DFT results

## In2O3(s) [Ia-3], etch reaction 1/2 In2O3(s) + 3 HCl(g) + 2 THF(g) → InCl3(THF)2(g) + 1.5 H2O(g)
r²SCAN+rVV10 results
overall reaction energy per atom removed: -2.08 eV

## solid Y2(C2H12B2N)6 (C2H12B2N has SMILES [BH3-][N+]([BH3-])(C)C), molecular crystal, space group Pna21, 4 formula units per primitive cell
rev-vdW-DF2 results
mass per unit volume: 1.118 g/cm3
length of the shortest crystallographic axis: 9.265 Å
length of the second-longest crystallographic axis: 13.873 Å
greatest of the three unit-cell edge lengths: 28.114 Å

## tetragonal (P42/nmc) HfO2 with Al on 12.5% of the cation sites and compensating vacancies on 3.12% of the O sites, with the dopants filling adjacent cation planes in turn, normal to the polar phase's a axis, unstrained Hf28Al4O62 supercell
DFT-r2SCAN results
remark: the same calculation in r2SCAN+rVV10 missed its lab check; the tetragonal cell is distorted, and is tetragonal only on average; the cell is held, and may deform if free
one third of the trace of the static dielectric tensor at fixed strain: 28.9
smallest principal static relative permittivity, strain-clamped: 18.1
intermediate principal static dielectric constant (strain-clamped): 30.9
largest principal static εr at constant strain: 37.7

## the gas-phase dissociative electron attachment e⁻ + Co(SiH3)(CO)3 → Co(CO)3⁻ + SiH3
B2GP-PLYP-D3(BJ)//ωB97X-D3(BJ) results
remark: not checked against measurements; the double hybrid and the other functionals disagree
reaction threshold energy from thermochemistry at 0 K: -0.84 eV

## adsorbed SiHF on Si-terminated tetragonal MoSi2(112)
rev-vdW-DF2 results
minimum Si-Si bond length between adsorbate and surface: 2.29 Å
shortest Si-Mo distance (adsorbate Si, surface Mo): 2.55 Å
F-Si bond length of the adsorbed species: 1.63 Å
Si-H bond length of the adsorbed species: 1.50 Å

## Ge substituting for one Ir atom at a depth of 0.8 Å in Si-terminated IrSi(011), lattice constants ordered b < a < c, germanium displaced from the site upon relaxation
rev-vdW-DF2 results
remark: metastable, as the impurity lies lower away from the site
Ge height above the topmost atoms of the clean surface: 0.56 Å
Ge offset from the lattice site: 1.58 Å
r(Ge–nearest Ir): 2.51 Å
r(Ge–nearest Si): 2.78 Å
partial charge on Ge from Bader analysis: 0.35 e
largest atomic displacement in the host lattice: 0.26 Å

## La2Si2O7 glass, reaction La-O + HF → La-F + H-O of one molecule with one La-O bond, one typical site: 2.46 Å bond, attacked La with 6 O neighbors, leaving O with 1 Si and 2 La neighbors, angles to the bond 120° and 132°
PBE0-D3(BJ) on r²SCAN+rVV10 geometries results
remark: the same calculation in r2SCAN+rVV10 missed its lab check on reaction energies; a learned potential made the glass; other bonds change too; the search is unsure in glasses with a metal; the molecule falls apart with no barrier
reaction energy ΔE referenced to the isolated molecule and the bare glass, negative if favorable: -0.35 eV

## the reaction Ir(chd)* → Ir* + chd* on Ir(111), chd: 1,3-cyclohexadiene
harmonic transition-state theory on rev-vdW-DF2 results
remark: this method missed its lab check on barriers; DFT didn't follow the whole path
base-10 logarithm of the forward reaction rate constant in s⁻¹ at 200 °C: 1.2
base-10 logarithm of the forward reaction rate constant in s⁻¹ at 300 °C: 2.9
base-10 logarithm of the forward reaction rate constant in s⁻¹ at 400 °C: 4.1
log10 kb (s⁻¹ per site, unit coverages) at 300 °C: 8.5

## gas-phase dissociative ionization e⁻ + Ni(C2Me2)(CO)2 → Ni(C2Me2)(CO)⁺ + CO + 2 e⁻, C2Me2: 2-butyne
r²SCAN-D4//ωB97X-D3(BJ) results
remark: not checked against measurements; the double hybrid and the other functionals disagree
reaction threshold energy from thermochemistry at 0 K: 9.23 eV

## amorphous HfO2 surface bearing 6.7 OH groups per nm², SnCl4 adsorbed, in-plane cell area 1.19 nm², pressure of the gas 10 Pa
transition-state theory on optB88-vdW//r²SCAN+rVV10 results
remark: not checked against measurements; one patch of a glass that a learned potential made
log10(equilibrium coverage) of the molecularly adsorbed species at 250 °C, as a fraction of sites and with reactions neglected: 0.0

## gas-phase dissociative ionization e⁻ + C6H5Cl → Ph + Cl⁺ + 2 e⁻, parent molecule: chlorobenzene
r²SCAN-D4//ωB97X-D3(BJ) results
reaction threshold energy from thermochemistry at 0 K: 17.04 eV

## amorphous In-Ga-Zn oxide (In:Ga:Zn = 1:3:6), O atom (neighbours Zn at 1.88 Å (which has 4 O), Zn at 1.99 Å (4 O), Zn at 2.03 Å (4 O), Zn at 2.09 Å (4 O); 3.8 Å from the defect) at an O vacancy (charge 0; the missing O was bonded to 2 Ga and 2 Zn; nearest metals Ga at 1.4 Å, Ga at 1.6 Å, Zn at 2.1 Å, Zn at 2.5 Å and Zn at 3.3 Å), 1 eV broadening, energy scale calibrated to ZnO's measured peak
LAK with a full core hole on r²SCAN geometries results
remark: not checked against measurements; a learned potential made the glass
maximum cross-section σ_max of the 1st of 2 O K-edge absorption peaks: 0.93 Mb
σ_abs at O K-edge peak 2 of 2: 0.46 Mb

## zinc blende carborundum, substitutional Ti impurity at the Si site, charge state 0, 1×10²⁰ defects per cm³
PBEsol (partly with r²SCAN force constants) + T-matrix and Boltzmann transport results
remark: the same calculation in r2SCAN missed its lab check; from a small supercell, whose images affect the defect strongly
mean phonon scattering rate at 2 THz due solely to defect-induced IFC changes: 0.16 ns⁻¹
mean phonon scattering rate at 3 THz due solely to defect-induced IFC changes: 0.82 ns⁻¹
mean phonon scattering rate at 4 THz due solely to defect-induced IFC changes: 2.8 ns⁻¹
mean phonon scattering rate at 6 THz due solely to defect-induced IFC changes: 21 ns⁻¹
mean phonon scattering rate at 8 THz due solely to defect-induced IFC changes: 78 ns⁻¹
mean phonon scattering rate at 12 THz due solely to defect-induced IFC changes: 26 ns⁻¹

## amorphous ternary oxide containing gallium and zinc in a mole ratio of 5 to 1, Ga atom (bonded to 5 O at 1.77 to 2.15 Å), defect-free quenched configuration #1
HSE06 on r²SCAN geometries results
remark: such values missed their lab check; a learned potential made the glass
⁷¹Ga C_Q: 21.0 MHz

## amorphous SiO2 with 4.1 Si-CH3 per nm², C atom (in a molecule with no bond to the surface; bonded to N and 2 C) of intact adsorbed aniline, coverage 0.69 per nm²
r²SCAN on r²SCAN+rVV10 geometries results
remark: one small patch, and a learned potential made the glass
ground-state Bader charge of C: 0.41 e
final-state Bader charge of C, including the core-hole charge: -0.83 e
gain in QTAIM electron population of the adsorbate due to the core hole (exaggerates the charge transfer): 0.08

## Zr adatom on a freestanding 1T-phase ZrS2 monolayer
DFT-HSE06 results
remark: not checked against measurements
binding energy of the free neutral atom to the sheet (positive if bound): 5.30 eV

## Al(CH3)BrCl* dissociation to Al(CH3)Br* + Cl* on the Al3Sc(111) surface exposing both Al and Sc
RPBE//rev-vdW-DF2 results
remark: this method puts whole depositions too far uphill
reaction energy with each species adsorbed separately: -0.14 eV

## neodymium-doped ZrO2 in the polar Pca2_1 phase, Nd on 6.25% of cation sites with compensating V_O on 1.56% of O sites, (001) film with εxx = εyy = +2% in the film plane, one quasirandom Zr30Nd2O63 supercell, monodomain, index 1 for the long axis, index 3 for the polarization direction relative to fluorite
r²SCAN+rVV10 results
remark: not checked against measurements
e33 piezoelectric coefficient: -2.25 C/m2
e31 piezoelectric coefficient: -2.90 C/m2
e32 piezoelectric coefficient: -2.21 C/m2
e15 piezoelectric coefficient: -0.56 C/m2
e24 piezoelectric coefficient: 0.51 C/m2

## MnP-type nickel monosilicide [Pnma], He interstitial migration, path: the lowest for long-range travel along one line
DFT-PBEsol results
remark: not checked against measurements
migration barrier at a hydrostatic volumetric strain of -1.5%: 1.122 eV
migration barrier at a hydrostatic volumetric strain of +1.5%: 1.005 eV
Em at -2% biaxial (001) in-plane strain: 1.091 eV
Em at +2% biaxial (001) in-plane strain: 0.988 eV
diffusion barrier under uniaxial [100] loading, strain -1%: 1.086 eV
diffusion barrier under uniaxial [100] loading, strain +1%: 1.039 eV

## gaseous (bis(trimethylsilyl)amido)diethylindium (InEt2(hmds)), C atom (bonded to 3 H and Si; C-Si 1.89 Å; one of 2 alike), isolated molecule
RPBE ΔSCF on r²SCAN+rVV10 geometries results
remark: its lab check passed, but lacked some of these elements
C 1s CEBE (vs. vacuum, calibrated to one measured line): 289.60 eV
C 1s binding energy shift relative to C bonded to 4 H in gas-phase CH4: -1.24 eV

## gallium mononitride, substitutional As impurity at the N site, μ_tot(q = +1) = 1 μB, μ_tot(q = 0) = 0 μB
DFT-r2SCAN results
remark: such values missed their lab check
effective phonon energy ħΩ in charge state +1, along the +1/0 configuration coordinate: 30 meV
ΔE_rel at q = 0, initial geometry q = +1: 0.33 eV
mean number of phonons emitted (Huang–Rhys factor) on relaxing in charge state 0 from the charge +1 geometry: 6.6
effective phonon energy ħΩ in charge state 0, along the +1/0 configuration coordinate: 38 meV
photoluminescence linewidth at 0 K for recombination of a conduction-band electron with the defect in charge state +1: 0.35 eV

## wurtzite ZnO with Li on 4.17% of the cation sites and In on 4.17% of the cation sites, stress-free, one quasi-random Zn44Li2In2O48 cell
r²SCAN+rVV10 results
average Bader charge of Zn: 1.29 e
average Bader charge of Li: 0.89 e
average Bader charge of In: 1.83 e
average Bader charge of O: -1.29 e

## scandium-doped ZrO2 in the polar Pca2_1 phase, Sc on 6.25% of cation sites with compensating V_O on 1.56% of O sites, (111) film with εxx = εyy = 0% in the film plane, one quasirandom Zr30Sc2O63 supercell, monodomain, index 1 for the long axis, index 3 for the polarization direction relative to fluorite
r²SCAN+rVV10 results
remark: not checked against measurements
e33 piezoelectric coefficient: -1.35 C/m2
e31 piezoelectric coefficient: -1.34 C/m2
e32 piezoelectric coefficient: -1.72 C/m2
e15 piezoelectric coefficient: -0.20 C/m2
e24 piezoelectric coefficient: 0.72 C/m2

## monoclinic HfO2(010) between TiN(001) electrodes, Ti atom (bonded to 1 C at 2.03 Å and 5 N at 2.06 to 2.25 Å; bonded to the added C; in the electrode's outer plane) at C on O's site (2.2 Å into the monoclinic HfO2(010) from the electrode's outer plane) in a stack
LAK ΔSCF on r²SCAN geometries results
remark: atoms' shifts narrowly missed their lab check; one small model of the interface; the stack has a lower, rebuilt form; includes a wider rearrangement of the stack
Ti 2p chemical shift relative to the same atom in the absence of the defect: 0.25 eV